| Compound | Theory | Remark | Migration barrier of the pair of substitutional Co and a vacancy on Nb sites (along [001]) [eV] | Migration barrier of the pair of substitutional Co and a vacancy on Nb sites (along [1-30]) [eV] |
|---|---|---|---|---|
| cobalt migration along a Σ5 [001](310) symmetric tilt grain boundary of bcc-Nb | RPBE | the same calculation in r2SCAN missed its lab check | 1.48 | 1.48 |